Simulation summary

1. shorted MIM capacitor with a monoclinic (P21/c) HfO<sub>2</sub>(001) dielectric and Mo(110) electrodes, 8 cation planes thick, clamped to the polar phase's lattice, twofold axis a along the polar phase's long axis, bcc Mo strained to fit the film, abrupt single-domain model: RPBE on r2SCAN+rVV10 geometries (remark: the same calculation in HSE06 missed its lab check) electron barrier height averaged over both interfaces 1.20 eV, hole barrier height averaged over both interfaces 3.01 eV
2. a shorted capacitor of polar (Pca21) ZrO2 (001) between Ir(111) electrodes, 8 cation planes thick, fcc Ir strained to fit the film, abrupt single-domain model, polarization counted from cubic fluorite: HSE06 band edges on the r2SCAN+rVV10 line-up (remark: this method missed its lab check; the electrode is strained by up to 6.2%) electron barrier height for polarization directed away from the interface 3.02 eV, n-type Schottky barrier with polarisation pointing towards the interface 2.71 eV, φ<sub>Bp</sub> at the interface where P points from the electrode into the film 2.54 eV, hole Schottky barrier height with polarization pointing toward the interface 2.85 eV
3. short-circuited Mo(110)/Pca2_1-Hf<sub>0.5</sub>Zr<sub>0.5</sub>O<sub>2</sub>(001)/Mo(110) heterostructure, 8 cation planes thick, ordered alloy, bcc Mo strained to fit the film, abrupt single-domain model, polarization counted from cubic fluorite, with 1 O removed for each outermost cation at its top interface, polarized toward the top interface: LDA on r2SCAN+rVV10 geometries (remark: the same calculation in HSE06 missed its lab check) electron barrier height for polarization directed away from the interface 1.16 eV, n-type Schottky barrier with polarisation pointing towards the interface 0.33 eV, φ<sub>Bp</sub> at the interface where P points from the electrode into the film 2.79 eV, hole Schottky barrier height with polarization pointing toward the interface 3.63 eV
4. zero-bias (short-circuit) wurtzite AlN(0001) capacitor with two LaO-terminated LaNiO<sub>3</sub>(001) contacts, 8 cation layers in the film, cubic perovskite-type LaNiO<sub>3</sub> strained to the film's in-plane lattice, sharp-interface monodomain model: PBEsol on r2SCAN+rVV10 geometries (remark: the same calculation in HSE06 missed its lab check; an electrode reconstructed; a band edge is near the Fermi level in r2SCAN+rVV10, so carriers may spill into the film) electron barrier height for polarization directed away from the interface 4.00 eV, n-type Schottky barrier with polarisation pointing towards the interface 0.02 eV, φ<sub>Bp</sub> at the interface where P points from the electrode into the film 0.06 eV, hole Schottky barrier height with polarization pointing toward the interface 4.04 eV
5. a shorted capacitor of monoclinic (P21/c) HfO2 (001) between Si-ended CoSi2(001) electrodes, 8 cation planes thick, clamped to the polar phase's lattice, twofold axis a along the polar phase's long axis, fluorite-type CoSi2 strained to fit the film, abrupt single-domain model: TASK on r2SCAN+rVV10 geometries (remark: the same calculation in HSE06 missed its lab check; the electrode is strained by up to 5.6%) electron barrier height averaged over both interfaces 1.29 eV, hole barrier height averaged over both interfaces 4.17 eV
6. RuAl(001)/KNbO<sub>3</sub>(001)/RuAl(001) capacitor (P4mm film, Ru-terminated electrodes) under short-circuit boundary conditions, thickness 17 cation planes, terminated by KO, RuAl in the CsCl structure strained to match the ferroelectric, abrupt junctions, single-domain state: LDA on r2SCAN+rVV10 geometries (remark: the same calculation in HSE06 missed its lab check; the electrode is strained by up to 5.8%; sensitive to the k-mesh; carriers spilled into the film in r2SCAN+rVV10, so barriers and fields reflect a pinned band edge, not the interface) electron barrier height for polarization directed away from the interface 0.01 eV, n-type Schottky barrier with polarisation pointing towards the interface -0.35 eV, φ<sub>Bp</sub> at the interface where P points from the electrode into the film 1.51 eV, hole Schottky barrier height with polarization pointing toward the interface 1.88 eV
7. wurtzite AlN(0001) thin-film capacitor with its top and bottom W(110) electrodes shorted together, single-domain slab with 8 cation planes, bcc tungsten strained to fit it, atomically abrupt interfaces: r2SCAN+rVV10 (remark: the same calculation in HSE06 missed its lab check) electron barrier height for polarization directed away from the interface 2.10 eV, n-type Schottky barrier with polarisation pointing towards the interface 2.96 eV, φ<sub>Bp</sub> at the interface where P points from the electrode into the film 2.85 eV, hole Schottky barrier height with polarization pointing toward the interface 1.99 eV
8. (0001)-oriented wurtzite-type Ga<sub>0.67</sub>Sc<sub>0.33</sub>N between Ti(0001) electrodes at zero bias, film thickness 8 cation layers, ordered zigzag chains of the minor cation, hcp Ti constrained to the film's in-plane lattice, one domain: PBEsol on r2SCAN+rVV10 geometries (remark: the same calculation in HSE06 missed its lab check; an electrode reconstructed; an interface reacted) electron barrier height for polarization directed away from the interface 0.81 eV, n-type Schottky barrier with polarisation pointing towards the interface 1.35 eV, φ<sub>Bp</sub> at the interface where P points from the electrode into the film 2.24 eV, hole Schottky barrier height with polarization pointing toward the interface 1.69 eV
9. zero-bias (short-circuit) wurtzite AlN(0001) capacitor with two IrO<sub>2</sub>-terminated SrIrO<sub>3</sub>(001) contacts, 8 cation planes thick, cubic perovskite SrIrO3 strained to fit the film, single domain: PBEsol with a finer k-mesh on r2SCAN+rVV10 geometries (remark: the same calculation in HSE06 missed its lab check; an electrode reconstructed; an interface reacted) electron barrier height for polarization directed away from the interface 2.84 eV, n-type Schottky barrier with polarisation pointing towards the interface 2.39 eV, φ<sub>Bp</sub> at the interface where P points from the electrode into the film 1.36 eV, hole Schottky barrier height with polarization pointing toward the interface 1.81 eV
10. short-circuited W(110)/Pca2_1-Hf<sub>0.5</sub>Zr<sub>0.5</sub>O<sub>2</sub>(001)/W(110) heterostructure, film: ordered alloy of 8 cation planes, electrodes: bcc W strained to the film, interfaces: abrupt, single domain, P reference: cubic fluorite, added H at top interface: 1/2 per outermost cation, P direction: toward top interface: LDA on r2SCAN+rVV10 geometries (remark: the same calculation in HSE06 missed its lab check) electron barrier height for polarization directed away from the interface 1.31 eV, n-type Schottky barrier with polarisation pointing towards the interface 1.44 eV, φ<sub>Bp</sub> at the interface where P points from the electrode into the film 2.69 eV, hole Schottky barrier height with polarization pointing toward the interface 2.56 eV
11. tetragonal BaTiO<sub>3</sub>(001) thin film (space group P4mm) with silver (001) top and bottom electrodes shorted together, 16 cation planes from TiO<sub>2</sub> at the bottom to BaO at the top, Ag (fcc) strained to the film's in-plane cell, sharp-interface monodomain model, P directed bottom to top after flipping spontaneously: HSE06 band edges on the r2SCAN+rVV10 line-up (remark: this method missed its lab check; carriers spilled into the film in r2SCAN+rVV10, so barriers and fields reflect a pinned band edge, not the interface) electron barrier height for polarization directed away from the interface 0.29 eV, n-type Schottky barrier with polarisation pointing towards the interface 0.31 eV, φ<sub>Bp</sub> at the interface where P points from the electrode into the film 3.04 eV, hole Schottky barrier height with polarization pointing toward the interface 3.02 eV
12. polar o-phase (Pca21) ZrO<sub>2</sub>(001) with IrAl(110) top and bottom contacts shorted together, monodomain ferroelectric 8 cation layers thick, CsCl-phase IrAl strained to be commensurate with it, sharp interfaces, zero of polarization at cubic fluorite: HSE06 band edges on the r2SCAN+rVV10 line-up (remark: this method missed its lab check; sensitive to the k-mesh) electron barrier height for polarization directed away from the interface 2.36 eV, n-type Schottky barrier with polarisation pointing towards the interface 2.47 eV, φ<sub>Bp</sub> at the interface where P points from the electrode into the film 3.20 eV, hole Schottky barrier height with polarization pointing toward the interface 3.09 eV
13. tetragonal PbTiO<sub>3</sub>(001) thin film (space group P4mm) with platinum (001) top and bottom electrodes shorted together, 17 cation planes thick, ending in TiO2, fcc Pt strained to fit the film, abrupt single-domain model, with Hf in place of all the outermost cations at its top interface, polarized away from the top interface: r2SCAN+rVV10 (remark: the same calculation in HSE06 missed its lab check) electron barrier height for polarization directed away from the interface 0.57 eV, n-type Schottky barrier with polarisation pointing towards the interface 0.53 eV, φ<sub>Bp</sub> at the interface where P points from the electrode into the film 1.47 eV, hole Schottky barrier height with polarization pointing toward the interface 1.51 eV
14. a shorted capacitor of polar (Pca21) Hf0.5Zr0.5O2 (001) between B-ended TiB2(0001) electrodes, 8 cation planes thick, ordered alloy, AlB2-type TiB2 strained to fit the film, abrupt single-domain model, polarization counted from cubic fluorite: r2SCAN+rVV10 (remark: the same calculation in HSE06 missed its lab check) electron barrier height for polarization directed away from the interface 2.10 eV, n-type Schottky barrier with polarisation pointing towards the interface 2.73 eV, φ<sub>Bp</sub> at the interface where P points from the electrode into the film 2.57 eV, hole Schottky barrier height with polarization pointing toward the interface 1.93 eV
15. wurtzite GaN(0001) thin-film capacitor with its top and bottom Al(111) electrodes shorted together, 8 cation planes thick, fcc Al strained to fit the film, single domain: self-consistent HSE06 on r2SCAN+rVV10 geometries (remark: the same calculation in HSE06 missed its lab check; an electrode reconstructed; an interface reacted; sensitive to the k-mesh; in GaN, electron barriers came out too high and hole barriers too low; a hybrid is unreliable in the metal) electron barrier height for polarization directed away from the interface 1.05 eV, n-type Schottky barrier with polarisation pointing towards the interface 1.26 eV, φ<sub>Bp</sub> at the interface where P points from the electrode into the film 2.22 eV, hole Schottky barrier height with polarization pointing toward the interface 2.01 eV
16. short-circuited SrVO<sub>3</sub>/KNbO<sub>3</sub>/SrVO<sub>3</sub> (001) capacitor with a tetragonal P4mm film and VO<sub>2</sub>-terminated electrodes, monodomain ferroelectric of 17 cation planes with KO terminations, cubic-perovskite-type SrVO<sub>3</sub> epitaxially strained to it, atomically sharp interfaces: HSE06 band edges on the r2SCAN+rVV10 line-up (remark: this method missed its lab check; sensitive to the k-mesh; sensitive to spin; carriers spilled into the film in r2SCAN+rVV10, so barriers and fields reflect a pinned band edge, not the interface) electron barrier height for polarization directed away from the interface 0.28 eV, n-type Schottky barrier with polarisation pointing towards the interface 0.06 eV, φ<sub>Bp</sub> at the interface where P points from the electrode into the film 2.63 eV, hole Schottky barrier height with polarization pointing toward the interface 2.85 eV
17. (0001)-oriented wurtzite-type Al<sub>0.67</sub>Sc<sub>0.33</sub>N between Hf(0001) electrodes at zero bias, film thickness 8 cation layers, ordered zigzag chains of the minor cation, hcp Hf constrained to the film's in-plane lattice, one domain: self-consistent HSE06 on r2SCAN+rVV10 geometries (remark: the same calculation in HSE06 missed its lab check; an interface reacted; a band edge is near the Fermi level in r2SCAN+rVV10, so carriers may spill into the film; a hybrid is unreliable in the metal) electron barrier height for polarization directed away from the interface 0.28 eV, n-type Schottky barrier with polarisation pointing towards the interface 1.18 eV, φ<sub>Bp</sub> at the interface where P points from the electrode into the film 3.83 eV, hole Schottky barrier height with polarization pointing toward the interface 2.93 eV
18. a shorted capacitor of wurtzite Al0.67Sc0.33N (0001) between SrO-ended SrMoO3(001) electrodes, 8 cation planes thick, ordered alloy with zigzag chains of the rarer cation, cubic perovskite SrMoO3 strained to fit the film, abrupt single-domain model: r2SCAN+rVV10 (remark: the same calculation in HSE06 missed its lab check; an electrode reconstructed; sensitive to spin; carriers spilled into the film in r2SCAN+rVV10, so barriers and fields reflect a pinned band edge, not the interface) electron barrier height for polarization directed away from the interface 1.90 eV, n-type Schottky barrier with polarisation pointing towards the interface -0.85 eV, φ<sub>Bp</sub> at the interface where P points from the electrode into the film 0.37 eV, hole Schottky barrier height with polarization pointing toward the interface 3.12 eV
19. NiAl(001)/BaTiO<sub>3</sub>(001)/NiAl(001) capacitor (P4mm film, Ni-terminated electrodes) under short-circuit boundary conditions, 16 cation planes thick, ending in TiO2 below and BaO above, CsCl-type NiAl strained to fit the film, abrupt single-domain model, polarized toward the top interface, reached by spontaneous reversal from the opposite polarity: LDA on r2SCAN+rVV10 geometries (remark: the same calculation in HSE06 missed its lab check; a band edge is near the Fermi level in r2SCAN+rVV10, so carriers may spill into the film) electron barrier height for polarization directed away from the interface 0.17 eV, n-type Schottky barrier with polarisation pointing towards the interface 0.06 eV, φ<sub>Bp</sub> at the interface where P points from the electrode into the film 1.60 eV, hole Schottky barrier height with polarization pointing toward the interface 1.72 eV
20. short-circuited LaNiO<sub>3</sub>/PbZr<sub>0.5</sub>Ti<sub>0.5</sub>O<sub>3</sub>/LaNiO<sub>3</sub> (001) capacitor with a tetragonal P4mm film and NiO<sub>2</sub>-terminated electrodes, 17 cation planes thick, ending in PbO, ordered alloy, cubic perovskite LaNiO3 strained to fit the film, abrupt single-domain model: RPBE on r2SCAN+rVV10 geometries (remark: the same calculation in HSE06 missed its lab check; the electrode is strained by up to 5.1%; sensitive to spin; carriers spilled into the film in r2SCAN+rVV10, so barriers and fields reflect a pinned band edge, not the interface) electron barrier height for polarization directed away from the interface 2.71 eV, n-type Schottky barrier with polarisation pointing towards the interface 1.53 eV, φ<sub>Bp</sub> at the interface where P points from the electrode into the film -0.20 eV, hole Schottky barrier height with polarization pointing toward the interface 0.98 eV
21. a shorted capacitor of wurtzite AlN (0001) between Cu(111) electrodes, 8 cation planes thick, fcc Cu strained to fit the film, abrupt single-domain model: LDA on r2SCAN+rVV10 geometries (remark: the same calculation in HSE06 missed its lab check) electron barrier height for polarization directed away from the interface 2.81 eV, n-type Schottky barrier with polarisation pointing towards the interface 2.40 eV, φ<sub>Bp</sub> at the interface where P points from the electrode into the film 1.50 eV, hole Schottky barrier height with polarization pointing toward the interface 1.91 eV
22. a shorted capacitor of polar (Pca21) Hf0.5Zr0.5O2 (001) on Ti-ended TiN(111) and under W(110), 8 cation planes thick, ordered alloy, rock-salt TiN and bcc W strained to fit the film, abrupt single-domain model, polarization counted from cubic fluorite, polarized toward the top interface: TASK on r2SCAN+rVV10 geometries (remark: the same calculation in HSE06 missed its lab check) electron barrier height for polarization directed away from the interface 1.38 eV, n-type Schottky barrier with polarisation pointing towards the interface 2.25 eV, φ<sub>Bp</sub> at the interface where P points from the electrode into the film 3.98 eV, hole Schottky barrier height with polarization pointing toward the interface 3.12 eV
23. a shorted capacitor of wurtzite Al0.75Y0.25N (0001) between Nb-ended NbN(111) electrodes, 8 cation planes thick, ordered alloy with zigzag chains of the rarer cation, rock-salt NbN strained to fit the film, abrupt single-domain model: r2SCAN+rVV10 (remark: the same calculation in HSE06 missed its lab check; the electrode is strained by up to 7.4%; an electrode reconstructed) electron barrier height for polarization directed away from the interface 0.89 eV, n-type Schottky barrier with polarisation pointing towards the interface 1.19 eV, φ<sub>Bp</sub> at the interface where P points from the electrode into the film 2.40 eV, hole Schottky barrier height with polarization pointing toward the interface 2.10 eV
24. a shorted capacitor of wurtzite Al0.67Sc0.33N (0001) between W-ended WN(0001) electrodes, 8 cation planes thick, ordered alloy with zigzag chains of the rarer cation, NiAs-type WN strained to fit the film, abrupt single-domain model: PBEsol with a finer k-mesh on r2SCAN+rVV10 geometries (remark: the same calculation in HSE06 missed its lab check) electron barrier height for polarization directed away from the interface 0.42 eV, n-type Schottky barrier with polarisation pointing towards the interface 1.24 eV, φ<sub>Bp</sub> at the interface where P points from the electrode into the film 2.45 eV, hole Schottky barrier height with polarization pointing toward the interface 1.62 eV
25. a shorted capacitor of wurtzite GaN (0001) between Mo(110) electrodes, 8 cation planes thick, bcc Mo strained to fit the film, abrupt single-domain model: LDA on r2SCAN+rVV10 geometries (remark: the same calculation in HSE06 missed its lab check; a band edge is near the Fermi level in r2SCAN+rVV10, so carriers may spill into the film; in GaN, electron barriers came out too high and hole barriers too low) electron barrier height for polarization directed away from the interface 0.09 eV, n-type Schottky barrier with polarisation pointing towards the interface 1.15 eV, φ<sub>Bp</sub> at the interface where P points from the electrode into the film 1.86 eV, hole Schottky barrier height with polarization pointing toward the interface 0.80 eV
26. short-circuited NiSi<sub>2</sub>(111)/ZnO(0001)/NiSi<sub>2</sub>(111) capacitor with a wurtzite film and Si-terminated electrodes, CaF₂-structure NiSi<sub>2</sub> strained onto a film of 8 cation planes, atomically abrupt contacts, single-domain state: RPBE on r2SCAN+rVV10 geometries (remark: the same calculation in HSE06 missed its lab check; carriers spilled into the film in r2SCAN+rVV10, so barriers and fields reflect a pinned band edge, not the interface) electron barrier height for polarization directed away from the interface -0.72 eV, n-type Schottky barrier with polarisation pointing towards the interface -0.14 eV, φ<sub>Bp</sub> at the interface where P points from the electrode into the film 1.63 eV, hole Schottky barrier height with polarization pointing toward the interface 1.05 eV
27. a shorted capacitor of polar (Pca21) Hf0.5Zr0.5O2 (111) between Ru(0001) electrodes, 6 cation planes thick, ordered alloy, hcp Ru strained to fit the film, abrupt single-domain model, polarization counted from cubic fluorite, with 1/2 O added and 1/2 H added for each outermost cation at its top interface, polarized toward the top interface: PBEsol with a finer k-mesh on r2SCAN+rVV10 geometries (remark: the same calculation in HSE06 missed its lab check; the film became distorted at an interface) electron barrier height for polarization directed away from the interface 1.71 eV, n-type Schottky barrier with polarisation pointing towards the interface 2.27 eV, φ<sub>Bp</sub> at the interface where P points from the electrode into the film 2.37 eV, hole Schottky barrier height with polarization pointing toward the interface 1.81 eV
28. zero-bias (short-circuit) wurtzite AlN(0001) capacitor with two VO<sub>2</sub>-terminated SrVO<sub>3</sub>(001) contacts, 8 cation layers in the film, cubic perovskite-type SrVO<sub>3</sub> strained to the film's in-plane lattice, sharp-interface monodomain model: LDA on r2SCAN+rVV10 geometries (remark: the same calculation in HSE06 missed its lab check; an electrode reconstructed; sensitive to spin) electron barrier height for polarization directed away from the interface 3.08 eV, n-type Schottky barrier with polarisation pointing towards the interface 1.55 eV, φ<sub>Bp</sub> at the interface where P points from the electrode into the film 1.19 eV, hole Schottky barrier height with polarization pointing toward the interface 2.72 eV
29. short-circuited Ir(111)/Pca2_1-HfO<sub>2</sub>(001)/Ir(111) heterostructure, thickness 8 cation planes, fcc-Ir strained in plane to the ferroelectric, atomically sharp interfaces, monodomain, polarization with respect to the cubic fluorite phase: self-consistent HSE06 on r2SCAN+rVV10 geometries (remark: the same calculation in HSE06 missed its lab check; the electrode is strained by up to 6.4%; a hybrid is unreliable in the metal) electron barrier height for polarization directed away from the interface 3.48 eV, n-type Schottky barrier with polarisation pointing towards the interface 3.46 eV, φ<sub>Bp</sub> at the interface where P points from the electrode into the film 2.66 eV, hole Schottky barrier height with polarization pointing toward the interface 2.67 eV
30. tetragonal BaTiO<sub>3</sub>(001) thin film (space group P4mm) with rhodium (001) top and bottom electrodes shorted together, 17 cation planes thick, ending in TiO2, fcc Rh strained to fit the film, abrupt single-domain model: LDA on r2SCAN+rVV10 geometries (remark: the same calculation in HSE06 missed its lab check; carriers spilled into the film in r2SCAN+rVV10, so barriers and fields reflect a pinned band edge, not the interface) electron barrier height for polarization directed away from the interface 0.22 eV, n-type Schottky barrier with polarisation pointing towards the interface -0.30 eV, φ<sub>Bp</sub> at the interface where P points from the electrode into the film 1.54 eV, hole Schottky barrier height with polarization pointing toward the interface 2.06 eV
31. a shorted capacitor of tetragonal (P4mm) BaTiO3 (001) between TiC(001) electrodes, 17 cation planes thick, ending in BaO, rock-salt TiC strained to fit the film, abrupt single-domain model: PBEsol on r2SCAN+rVV10 geometries (remark: the same calculation in HSE06 missed its lab check; the electrode is strained by up to 8.2%; carriers spilled into the film in r2SCAN+rVV10, so barriers and fields reflect a pinned band edge, not the interface) electron barrier height for polarization directed away from the interface -0.21 eV, n-type Schottky barrier with polarisation pointing towards the interface 0.01 eV, φ<sub>Bp</sub> at the interface where P points from the electrode into the film 2.04 eV, hole Schottky barrier height with polarization pointing toward the interface 1.82 eV
32. a shorted capacitor of tetragonal (P4mm) BaTiO3 (001) between SrO-ended SrVO3(001) electrodes, 17 cation planes thick, ending in TiO2, cubic perovskite SrVO3 strained to fit the film, abrupt single-domain model: HSE06 band edges on the r2SCAN+rVV10 line-up (remark: this method missed its lab check; sensitive to spin; carriers spilled into the film in r2SCAN+rVV10, so barriers and fields reflect a pinned band edge, not the interface) electron barrier height for polarization directed away from the interface 0.74 eV, n-type Schottky barrier with polarisation pointing towards the interface 0.14 eV, φ<sub>Bp</sub> at the interface where P points from the electrode into the film 2.58 eV, hole Schottky barrier height with polarization pointing toward the interface 3.18 eV